Formula	Symmetry	System	Functional	Result
Zr7Sc	Immm	-	DFT (r2SCAN)	magnetic moment 0.0 μB per atom
Fe2Pt3	Fdd2	(010) surface	DFT (r2SCAN)	surface energy 1.9 J/m²